{"formula": "CrB-type molybdenum monoboride", "case": "+0.5% (010) biaxial strain", "xc": "WC", "D(E) averaged from about 0.2 eV below to about 0.2 eV above E_F [states/eV per atom]": 0.455, "mean Fermi velocity ⟨v_F⟩ [10⁵ m/s]": 5.749}
{"formula": "CaZn2SeO6", "sg": "R3", "xc": "GAM", "remark": "doubtful", "hole eff. mass (directional harmonic avg.) [m₀]": 4.713}
{"formula": "YCuPdIn", "sg": "F-43m", "xc": "PET-OMat-S (machine-learned potential)", "enthalpy of formation [eV per atom]": -0.55}
{"formula": "WRu3", "sg": "P63/mmc", "xc": "DFT-r2SCAN", "volume per atom [Å³ per atom]": 14.0}
{"formula": "Pb3SnSe4", "sg": "Cmmm", "xc": "DFT-HSE06", "computed smallest direct gap [eV]": 0.322}
{"formula": "lithium thioantimonate (Li3SbS4)", "sg": "I-42m", "xc": "DFT-r2SCAN", "enthalpy of formation [eV per atom]": -1.01}
{"formula": "Sb2S2Te", "sg": "C2/m", "xc": "DD-RSH-CAM", "computed smallest direct gap [eV]": 1.216}
{"formula": "BiSb3Se2Te4", "sg": "Pm", "xc": "PBEsol+D3(BJ)", "energy relative to the composition-weighted average of Sb2SeTe2 and Bi2SeTe2 in their R-3m forms [meV/atom]": 1.858}
{"formula": "SrCO3", "sg": "R3m", "case": "+2% uniaxial strain along [1-100]", "xc": "DFT-r2SCAN", "softest optical mode frequency at q = 0 (negative if unstable) [cm^-1]": 132.8, "mean electronic dielectric constant ε_∞": 2.715, "directionally averaged long-wavelength refractive index": 1.648, "experimental value": "unstrained SrCO3 (aragonite type, Pnma): refractive index = 1.62 (average over the principal directions)"}
{"formula": "SrFe2O6", "sg": "P-31m", "xc": "DFT-r2SCAN", "remark": "not the ground state", "net magnetic moment μ [μB per atom]": 0.67}
{"formula": "BaAg2GeSi", "sg": "Fmm2", "xc": "MS1", "D(E) averaged from about 0.4 eV below to about 0.4 eV above E_F [states/eV per atom]": 0.365}
{"formula": "KHgF", "sg": "P4/nmm", "xc": "DFT-HSE06", "remark": "doubtful: it relaxed to a cell whose proportions differ from the given one's by over 8%", "enthalpy of formation [eV per atom]": -1.80}